First-principles data

| Crystal | System | Functional | MoCl height at 15.98 fs relative to its initial position [Å] | MoCl height at 33.83 fs relative to its initial position [Å] | MoCl height at 54.13 fs relative to its initial position [Å] | MoCl height at 77.26 fs relative to its initial position [Å] | MoCl height at 102.59 fs relative to its initial position [Å] | MoCl height at 137.41 fs relative to its initial position [Å] |
|---|---|---|---|---|---|---|---|---|
| pristine Mo(100) after an uptake of 2.5 Cl atoms nm⁻² | recoil ejection of MoCl from the surface, kick along the outward normal to the group MoCl as a whole with ligands that it shared with its neighbours, which has 9 Mo-Mo and 1 Cl-Mo bonds to the surface and whose Mo lies 2.12 Å below the highest atom, 0.79 nm² cell at 0 K, one trajectory after a recoil of 8.093 eV | r2SCAN molecular dynamics | 0.53 | 1.05 | 1.56 | 2.05 | 2.51 | 3.04 |